First-principles data

[mBJ] orthorhombic RbGaTe2 (space group Ama2): calculated bandgap = 2.2 eV
[B3LYP] triclinic Ga6AlBN4As4 (space group P1): calculated bandgap = 0.5 eV